First-principles data

At the DFT-r2SCAN level, Ag2Pd5Sc in I4/mmm, tetragonal shows a DOS at the Fermi level of 0.39 per eV per atom.